DFT results

Within TPSS, hcp Zn is found to have a density of states within about 0.2 eV of the Fermi energy of 0.196 states/eV per atom and a Fermi velocity averaged over the Fermi surface of 14.65 10⁵ m/s.

FeCo2Si6 (P-3m1) was studied in r2SCAN+rVV10, where its density of states within about 0.2 eV of the Fermi energy equals 0.499 states/eV per atom.

NbMoO5 (Amm2) (-1.5% uniaxial strain along [001]) was studied in DFT-PBEsol, where its density of states within about 0.2 eV of the Fermi energy equals 0.299 states/eV per atom, its spin polarization near EF equals 29.88 %, its largest local magnetic moment (spin contribution) equals 0.456 μ_B, its strain energy per atom equals 1.937 meV/atom and its longitudinal stress in uniaxial tension (+) or compression (−) equals -2.479 GPa.

Within DFT-r2SCAN, rhombohedral Hf-Zr compound HfZr (#166) is found to have a density of states within about 0.2 eV of the Fermi energy of 1.410 states/eV per atom and a Fermi velocity averaged over the Fermi surface of 4.546 10⁵ m/s.

Within rSCAN, cubic Fe-Pt compound FePt (#221) is found to have a density of states within about 0.2 eV of the Fermi energy of 1.128 states/eV per atom, a Fermi velocity averaged over the Fermi surface of 3.825 10⁵ m/s, a spin polarization near EF of -73.10 % and a largest local magnetic moment (spin contribution) of 3.376 μ_B. Experiment gives FePt (chemically ordered) an ordered moment of 2.8 μB (for Fe, neutron diffraction).

Within PBE+D3(BJ), orthorhombic Ru₂ClBr₅ (#38) (-0.5% uniaxial strain along [100]) is found to have a density of states within about 0.2 eV of the Fermi energy of 0.722 states/eV per atom, a strain energy per atom of 0.093 meV/atom and a longitudinal stress in uniaxial tension (+) or compression (−) of -0.422 GPa.

Within SCAN, TaNbN2 (P3m1) is found to have a density of states within about 0.2 eV of the Fermi energy of 0.235 states/eV per atom and a Fermi velocity averaged over the Fermi surface of 3.362 10⁵ m/s.

monoclinic Ag-Cu-Sn compound AgCu₅Sn₂ (#6) (-0.75% uniaxial strain along [100]) was studied in DFT (LDA), where its density of states within about 0.2 eV of the Fermi energy equals 0.260 states/eV per atom, its strain energy per atom equals 0.154 meV/atom and its longitudinal stress in uniaxial tension (+) or compression (−) equals -0.417 GPa.

orthorhombic FeCoB₂ (iron cobalt boride) (#26) was studied in DFT-PBE, where its density of states within about 0.2 eV of the Fermi energy equals 0.549 states/eV per atom, its spin polarization near EF equals -60.79 % and its largest local magnetic moment (spin contribution) equals 1.133 μ_B.

Within PW91, Si3Ge2Sn (P3m1) (-1% uniaxial strain along [1-100]) is found to have a density of states within about 0.2 eV of the Fermi energy of 0.062 states/eV per atom.

tetragonal In-Al compound InAl₂ (#139) (at 8 GPa) was studied in DFT-PBEsol, where its density of states within about 0.2 eV of the Fermi energy equals 0.408 states/eV per atom.

Within DFT-PBEsol, hexagonal Sc₂GaPAs₂ (#187) is found to have a density of states within about 0.2 eV of the Fermi energy of 0.337 states/eV per atom.